- Au2Nb(10-10) surface (space group P6/mmm), 8.0 Å film: TASK work function 4.97 eV
- Cu4PtCo(11-20) surface (space group P-3m1), 7.8 Å film: BEEF-vdW work function 4.74 eV
- CaAuBi (space group F-43m), (110) surface, 9.7 Å film: LDA work function 3.31 eV
- VTi2C2(001) surface (space group C2/m), 16.6 Å film: r2SCAN work function 2.91 eV
- Ru3RhAl4 (space group P4/mmm), (110) surface, 10.5 Å film: HSE06 work function 4.82 eV
- Zr3Pd2In (space group P4/mmm), (110) surface, 8.9 Å film: PBEsol work function 3.88 eV
- GaNiPdSc(110) surface (space group F-43m), 6.5 Å film: HSE06 work function 4.08 eV
- SnRh6Mg5(010) surface (space group Cmmm), 6.6 Å film: HSE06 (remark: doubtful) work function 4.32 eV
- Al2ZnAu2(010) surface (space group Pmmn), 4.3 Å film: PBEsol work function 4.52 eV
- Ti4Ta2C5 (space group C2/m), (110) surface, 13.3 Å film: r2SCAN work function 3.02 eV
- AlAgZr, (100) surface slab, about 11 Å thick, with Pd for the outermost Ag: r2SCAN work function 3.88 eV
- W2TaTi(010) surface (space group Imm2), 9.0 Å film: r2SCAN+rVV10 work function 4.90 eV
- Sc3Zn7Ga2 (space group C2/m), (100) surface, 12.7 Å film: PBEsol work function 3.88 eV
- GaCu4Y5(110) surface (space group P4/mmm), 4.9 Å film: HSE12s work function 3.23 eV
- NiAl6 (space group R-3), (11-20) surface, 11.0 Å film: HSE06 work function 4.02 eV
- Al3ZnNi4(110) surface (space group P4/mmm), 4.0 Å film: SG4 work function 4.61 eV
- Ga2FeY8(110) surface (space group C2/m), 4.8 Å film: r2SCAN work function 2.93 eV
- Ge3Se4(110) surface (space group C2/m), 7.1 Å film: HSE06 work function 5.12 eV
- La2CuSn6 (space group Amm2), (010) surface, 4.5 Å film: PBEsol work function 4.17 eV
- ordered SnS1.2Se0.8, As at the S position (site 2 of 3) in a sheet, 1 in 12: r2SCAN work function 6.34 eV
- Nb5Se4(110) surface (space group I4/m), 20.9 Å film: r2SCAN work function 3.74 eV
- CeTeCl, (001) film, about 8 Å thick, with S for the outermost Te: PBEsol+SOC work function 4.54 eV
- AlCuPt, (110) surface slab, about 8 Å thick, with Ag for the outermost Cu: LDA work function 4.61 eV
- BaRhIn2 (space group Cmcm), (001) surface, 4.0 Å film: PBEsol work function 3.40 eV
- VB (space group Pnma), (001) surface, 6.4 Å film: PBEsol work function 4.46 eV
- Nb2CN(11-20) surface (space group P-6m2), 7.5 Å film: PBEsol work function 4.07 eV
- β-Cr2N (space group P-31m), (10-10) surface, 12.3 Å film: PBEsol work function 4.42 eV [measured: Cr2N (P-31m): work function = 3.45 eV (film, 298 K, ion-plasma coating on steel, glow-discharge cleaned, contact potential difference)]
- TiBi (space group P4/nmm), sheet, 2 layers: rev-vdW-DF2 work function 4.50 eV
- Na6AsBi(11-20) surface (space group P-6m2), 13.1 Å film: optPBE-vdW (remark: doubtful) work function 3.67 eV
- Ba2SrMg (space group P4mm), (110) surface, 6.0 Å film: r2SCAN work function 2.40 eV
- Pd4Pt5(001) surface (space group Immm), 17.5 Å film: PBEsol work function 5.57 eV
- MoTaSe4, neutral Ta-on-Mo antisite defect in a sheet, 36-atom cell: MS0 work function 5.58 eV